First-principles data

When triclinic SrBO3 (P1) is calculated with DFT (PBEsol), the bulk modulus is 56 GPa.
When tetragonal Ti4RhIn (P4/mmm) is calculated with DFT (PBEsol), the bulk modulus is 135 GPa.
We ran DFT (PBEsol) on triclinic CoSnCl2F4 (P-1) and found that its bulk modulus is 26 GPa.
When trigonal Pb3Ge2Sn (P3m1) is calculated with PET-OMat-S (machine-learned potential), the bulk modulus is 30 GPa.
When Ag2CdSiSe4 (I-42m) is calculated with SevenNet-l3i5+D3(BJ) (machine-learned potential), the bulk modulus is 54 GPa.
When monoclinic In6AsP2Sb3 (C2/m) is calculated with PET-MAD-S 1.6 (machine-learned potential), the bulk modulus is 59 GPa.
We ran DFT (LDA) on trigonal Cs3HF2 (P-3m1) and found that its bulk modulus is 24 GPa.
When monoclinic ordered ZnS0.75Te0.25 (Cm) is calculated with DFT (PBEsol), the bulk modulus is 68 GPa.
When orthorhombic LiGaF4 (Cmmm) is calculated with DFT (PBEsol), the bulk modulus is 59 GPa.
When FeGa2 (Fddd) is calculated with SOGGA, the bulk modulus is 165 GPa.
When Y3ScC2S2 (P3m1) is calculated with PET-OMat-S (machine-learned potential), the bulk modulus is 108 GPa.
When Sn2GePb5 (P3m1) is calculated with PET-OMat-S (machine-learned potential), the bulk modulus is 30 GPa.
We ran PET-MAD-S 1.6 (machine-learned potential) on orthorhombic ordered Al0.6In0.4As (Imm2) and found that its bulk modulus is 63 GPa.
When trigonal NiCu3Al2 (P-3m1) is calculated with DFT (PBEsol), the bulk modulus is 142 GPa.
We ran DFT (PBEsol) on tetragonal Ga2Al2B3As7 (I-4m2) and found that its bulk modulus is 92 GPa.
When AlSiSe (R-3m) is calculated with rVV10, the bulk modulus is 40 GPa.
We ran DFT (PBEsol) on rhombohedral SrSc2HfO6 (R3) and found that its bulk modulus is 153 GPa.
When tetragonal YLuH4 (P4/nmm) (2/2 SL) is calculated with DFT (PBEsol), the bulk modulus is 93 GPa.
When monoclinic LaYTl2Te2S2 (P2/m) is calculated with DFT (PBEsol), the bulk modulus is 36 GPa.
When trigonal Hg3Cd3SeTe5 (P3m1) is calculated with PET-MAD-S 1.6 (machine-learned potential), the bulk modulus is 39 GPa.
We ran DFT (PBEsol) on hexagonal Ta3Nb2CN4 (P-6m2) and found that its bulk modulus is 339 GPa.
We ran PBE0 on K2ZrClI3Br2 (Cm) and found that its bulk modulus is 6 GPa.
When tetragonal MgHf2Ir3 (P4/mmm) is calculated with DFT (PBEsol), the bulk modulus is 175 GPa.
When tetragonal ordered Pt2Ge0.5Si0.5 (P4/mmm) is calculated with hybrid DFT (HSE06), the bulk modulus is 213 GPa.
We ran hybrid DFT (HSE06) on trigonal RuMoSi4C6 (P3m1) and found that its bulk modulus is 233 GPa.
When tetragonal CaAl2Cu4 (I4/mmm) is calculated with PET-OMAD-S (machine-learned potential), the bulk modulus is 95 GPa.
We ran DFT (PBEsol) on monoclinic Ta2Ru2IrCo3 (C2/m) and found that its bulk modulus is 294 GPa.
We ran MACE-MPA-0 (machine-learned potential) on monoclinic NaAuBaSe2 (P2/c) and found that its bulk modulus is 29 GPa.
We ran PET-OMat-S (machine-learned potential) on tetragonal Co2VSi3 (P-4m2) and found that its bulk modulus is 164 GPa.
We ran DFT (PBEsol) on trigonal K2RhO2F (P-3m1) and found that its bulk modulus is 95 GPa.
We ran DFT (PBEsol) on Ga2Al2PBi3 (Amm2) and found that its bulk modulus is 48 GPa.
When tetragonal ZrVW2 (P4/mmm) is calculated with DFT (PBEsol), the bulk modulus is 202 GPa.